Computed values

amorphous oxide of Ga and Zn in the atomic ratio 1:5, Zn atom (bonded to 4 O; 2.83 Å from the defect) at interstitial H (charge -1; as a hydroxyl; nearest metals Ga at 2.4 Å, Zn at 2.6 Å, Zn at 2.7 Å, Zn at 2.8 Å and Zn at 2.8 Å) by LAK on r2SCAN geometries (remark: such values missed their lab check; a learned potential made the glass; metals trap two of the electrons, and in HSE06 such forms are almost never as stable as charge +1; includes a lasting rearrangement of the glass) => quadrupole coupling C_Q of ⁶⁷Zn 26.1 MHz
amorphous oxide of In and Zn in the atomic ratio 1:5, Zn atom (bonded to 3 O and 1 H; to 4 O without the defect; 1.60 Å from the defect) at an O vacancy holding one H (charge -1; as H on metal; the missing O was bonded to 1 In and 3 Zn; nearest metals Zn at 1.6 Å, Zn at 1.9 Å, In at 2.1 Å, Zn at 2.5 Å and Zn at 3.1 Å) by r2SCAN (remark: such values missed their lab check; a learned potential made the glass; it may ionize in a larger cell; metals trap two of the electrons, and in HSE06 such forms are almost never as stable as charge +1) => quadrupole coupling C_Q of ⁶⁷Zn 12.4 MHz, field-gradient asymmetry η 0.84
amorphous mixed oxide of indium, gallium and zinc in the atomic proportions 1:3:2, Zn atom (bonded to 5 O; 3.43 Å from the defect) at an O vacancy (charge +2; the missing O was bonded to 2 Ga and 1 Zn; nearest metals Ga at 1.9 Å, Zn at 2.6 Å, Ga at 2.6 Å, Ga at 3.3 Å and Zn at 3.4 Å) by HSE06 on r2SCAN geometries (remark: such values missed their lab check; a learned potential made the glass) => quadrupole coupling C_Q of ⁶⁷Zn -35.0 MHz
amorphous In-Ga-Zn oxide (In:Ga:Zn = 1:3:6), Zn atom (bonded to 4 O; 2.87 Å from the defect) at interstitial H (charge -1; as H on metal; nearest metals Zn at 1.7 Å, Ga at 1.9 Å, Ga at 2.8 Å, In at 2.8 Å and Zn at 2.9 Å) by LAK on r2SCAN geometries (remark: such values missed their lab check; a learned potential made the glass; usually not the lowest form at this charge) => quadrupole coupling C_Q of ⁶⁷Zn -17.3 MHz
amorphous In-Zn oxide (In:Zn = 1:2), Zn atom (bonded to 4 O; to 5 O without the defect; 2.35 Å from the defect) at interstitial H (charge +1; as a hydroxyl; nearest metals Zn at 2.3 Å, In at 2.5 Å, In at 2.6 Å, In at 2.8 Å and In at 2.9 Å) by LAK on r2SCAN geometries (remark: such values missed their lab check; a learned potential made the glass) => quadrupole coupling C_Q of ⁶⁷Zn 19.2 MHz
amorphous oxide of In and Zn in the atomic ratio 1:3, Zn atom (bonded to 5 O; 3.58 Å from the defect) at an O vacancy holding one H (charge -1; as H on metal; the missing O was bonded to 1 In and 3 Zn; nearest metals In at 1.5 Å, Zn at 1.8 Å, Zn at 1.9 Å, Zn at 2.2 Å and In at 3.3 Å) by HSE06 on r2SCAN geometries (remark: such values missed their lab check; a learned potential made the glass; it may ionize in a larger cell; metals trap two of the electrons, and in HSE06 such forms are almost never as stable as charge +1) => quadrupole coupling C_Q of ⁶⁷Zn -12.6 MHz
amorphous oxide of Ga and Zn in the atomic ratio 1:2, Zn atom (neighbours O at 1.97, 2.02 and 2.03 Å; H at 1.62 Å; nearest metal Zn at 2.72 Å; 1.62 Å from the defect) at an O vacancy with one H 2.8 Å away (charge -1; as H on metal; the missing O was bonded to 3 Ga; the metals nearest to the vacant site are Ga at 1.5 Å, Ga at 1.6 Å, Ga at 2.5 Å, Zn at 3.3 Å and Zn at 3.7 Å) by HSE06 on r2SCAN geometries (remark: such values missed their lab check; a learned potential made the glass; metals trap two of the electrons, and in HSE06 such forms are almost never as stable as charge +1) => quadrupole coupling C_Q of ⁶⁷Zn 29.9 MHz, field-gradient asymmetry η 0.64
amorphous oxide of Ga and Zn in the atomic ratio 1:1, Zn atom (bonded to 4 O at 1.91 to 2.09 Å), no defects, quench #5 by LAK on r2SCAN geometries (remark: such values missed their lab check; a learned potential made the glass) => quadrupole coupling C_Q of ⁶⁷Zn 23.0 MHz
amorphous mixed oxide of indium, gallium and zinc in the atomic proportions 5:1:6, Zn atom (bonded to 4 O; 3.37 Å from the defect) at an O vacancy holding one H (charge +1; as H on metal; the missing O was bonded to 3 In and 1 Ga; nearest metals Ga at 1.7 Å, In at 2.4 Å, In at 2.4 Å, In at 2.8 Å and Zn at 3.5 Å) by LAK on r2SCAN geometries (remark: such values missed their lab check; a learned potential made the glass) => quadrupole coupling C_Q of ⁶⁷Zn 18.6 MHz
amorphous mixed oxide of indium, gallium and zinc in the atomic proportions 2:1:3, Zn atom (bonded to 4 O; 3.13 Å from the defect) at an O vacancy (charge +2; the missing O was bonded to 2 In and 1 Zn; nearest metals Zn at 2.1 Å, In at 2.4 Å, In at 2.8 Å, Zn at 3.1 Å and Zn at 3.1 Å) by r2SCAN (remark: such values missed their lab check; a learned potential made the glass; includes a lasting rearrangement of the glass) => quadrupole coupling C_Q of ⁶⁷Zn 18.3 MHz, field-gradient asymmetry η 0.19